| formula | method | distance to the closest Mo atom at the energetically most favorable site [angstrom] | adsorption height at the most stable site, measured from the clean surface's topmost atom [angstrom] | net Bader charge at the lowest-energy adsorption site [e] | abs(μ_spin) on the adatom (Hirshfeld, lowest site) [μ_B] |
|---|---|---|---|---|---|
| Ag/Mo(110) (single adatom, 1.5% biaxial compression) | r2SCAN+rVV10 | 2.74 | 2.21 | -0.23 | 0.00 |